Computed values

silver molybdenum telluride (Ag2Mo3Te6) (space group No. 162), gap: HSE06, wavelength: 340, period: 93, width: 28, height: 140 by Meep, on r2SCAN+rVV10 → WGP ER (λ = 340 nm) 43.6 dB, transmission of the wire grid at 340 nm 61 %